Simulation summary

PBEsol ΔSCF on r2SCAN+rVV10 geometries predicts that a C atom (in C8H13Pt; bonded to H, 2 C and Pt; one of 4 alike) of reacted Pt(MeCp)Me3 (split into C8H13Pt (on Ge) and CH3 (on Ge)) on clean (100) surface of germanium with p(2×2) ordering of buckled dimers (0.78 nm⁻² coverage) (remark: not checked against measurements; other products may be lower) has a core-level C 1s binding-energy shift (relative to C bonded to H, 2 C and Pt in gaseous Pt(MeCp)Me3, a mean over 4 such atoms) of -0.82 eV.

RPBE//rev-vdW-DF2 predicts that the Mo–(CH₃)₃CN bond scission step Mo((CH₃)₃CN)2(N(CH₃)₂)2* → Mo((CH₃)₃CN)(N(CH₃)₂)2* + (CH₃)₃CN* on an Mo(321) surface carrying 7.8 H atoms nm⁻² (surface cell area 1.67 nm²) (remark: the reactant is unbound in this method, so this means little) has an activation energy from the adsorbed reactant of 0.04 eV.

HSE06 predicts that an O vacancy with added N near the interface of GeO2 on Ge(001) (0.4 Å into the amorphous GeO2 from interface 1) (remark: one site in one model; a metastable level; this method missed its lab check) has a trap energy E_T − E_V for the +1/0 transition, referenced to the Ge valence band of 0.14 eV.

r2SCAN+rVV10 predicts that the rearranged hydroxylated (OH-terminated) hexagonal La₂O₃(0001) surface at an adsorbed HF coverage of 3.3 nm⁻² (1.20 nm² surface cell) (remark: a rebuilt layer, which a real surface needn't reach; from a provisional projection) has an average La-O back-bond ICOHP before surface modification (bonds that stay intact, surface La that receives 1 added F) of -3.08 eV and a ⟨ICOHP⟩ of intact La–O backbonds, after modification, surface La with 1 added F of -2.94 eV.

rev-vdW-DF2 gives the reaction Cu(dmap)2* → Cu(dmap)* + dmap* on Al-terminated θ-CuAl2(001) precovered with 10.9 O per nm² (1.83 nm² cell, dmap: 1-dimethylamino-2-propoxide) (remark: this method missed its lab check on clean surfaces' barriers; the layer has a lower arrangement that the search missed; the surface itself rearranges; the layer rearranges into a higher form than its reference, and a lower one may exist; the clean surface was searched harder than the layer; it binds differently on the clean surface; the clean surface's cell may differ in width; the clean surface's value is doubtful) a change in transition-state energy from the clean surface, with both energies relative to the gas of 1.19 eV.

dielectric-dependent r2SCAN hybrid on r2SCAN geometries predicts that Y_Ga at a c-type screw threading dislocation in gallium nitride (GaN) (P6₃mc, hexagonal) (b = [0001], u = [0001], lowest-energy core of those found, linear defect density 1/(10.4 Å)) (remark: the same calculation in r2SCAN missed its lab check in Si) has a defect–dislocation binding energy for q = 0, positive for attraction of 1.61 eV.

rev-vdW-DF2 gives the reaction cyclo[CH(SiI₂)CHCHCHCH]* → cyclo[CH(SiI)CHCHCHCH]* + I* on Si/Ti-terminated C54-TiSi₂(131) (axes a < b < c) (remark: not checked against measurements) a ΔE_rxn (species adsorbed separately) of -0.65 eV.

rev-vdW-DF2 gives the SiH₃N(CH₃)₂* → N(CH₃)₂* + SiH₃* step on a mixed Ru/Si-terminated CsCl-type RuSi(110) slab carrying 14.4 extra Si atoms per nm² (surface cell area 0.97 nm²) a d_TS(N-Si), breaking bond of 2.06 Å, a transition-state imaginary-mode wavenumber with immobile slab atoms, sign dropped of 198 cm^-1, a net QTAIM charge on the adsorbate in the transition state of -0.38 e and a zero-point energy contribution to the forward activation barrier of -0.02 eV.

TASK on r2SCAN geometries predicts that F-43m AlAs containing 3.4×10²⁰ cm⁻³ of Zn_Al defects (1.56% of Al sites) (periodically repeated neutral dopants, lattice constants fixed at the undoped r2SCAN values, no SOC) (remark: not checked against measurements) has a penetration of the Fermi level into the valence band of the impurity-free host with as many holes in a uniform negative background of 0.091 eV.

r2SCAN+rVV10 predicts that the reaction 1/2 Br2(g) → Br(surface) on Br/InP(110) with 16.3 Br atoms nm⁻² adsorbed on the originally clean surface (1.47 nm² surface cell) (remark: this method missed its lab check on metals; a lower structure may exist; a rebuilt layer, which a real surface needn't reach) has a ΔE_r averaged over coverage from 0 to this value of -1.30 eV and a mean ΔE_rxn from 12.2 nm⁻² up to this coverage of -0.93 eV.

r2SCAN with semicore states predicts that an O atom (bonded to 3 In and 1 Ga at 1.86 to 2.32 Å) in amorphous In-Ga-O with In:Ga = 2:1 (melt-quench model no. 7, without defects) (remark: such values missed their lab check; a learned potential made the glass) has a NQCC C_Q for ¹⁷O of 3.14 MHz.

optB88-vdW//rev-vdW-DF2 gives NH₂NH adsorbed on Ru(0001) precovered with 1.3 cod per nm² (1.59 nm² cell, cod: 1,5-cyclooctadiene) (remark: the same calculation in rev-vdW-DF2 missed its lab check on clean surfaces) a formation energy ΔE_f with respect to gaseous NH₃ and H₂ of 0.39 eV.

transition-state theory on PBEsol predicts that a lone Ag adatom at a square-microfaceted A step on Zr(0001) (remark: the same calculation in r2SCAN+rVV10 missed its lab check on barriers) has a per-path rate constant for adatom hopping on the terrace at 25 °C of 4.6e+10 s⁻¹.

LAK on r2SCAN geometries predicts that an O atom (bonded to 2 In and 1 Ga at 1.80 to 2.13 Å) in amorphous In-Ga-Zn oxide (In:Ga:Zn = 1:3:2) (defect-free, quenched sample 6) (remark: such values missed their lab check; a learned potential made the glass) has a NQCC C_Q for ¹⁷O of 3.80 MHz.

RPBE//rev-vdW-DF2 gives the dissociation of adsorbed CCHCHCHCC into adsorbed CCCHCHCC and H on Rh(100) (remark: not checked against measurements) a ΔE_rxn (species adsorbed separately) of 0.14 eV.

optB88-vdW//rev-vdW-DF2 predicts that the reaction HF* → F* + H* on Ir(100) (remark: the same calculation in rev-vdW-DF2 missed its lab check) has an activation energy from the adsorbed reactant of 0.45 eV and a TS energy vs. gas-phase reactant of 0.25 eV.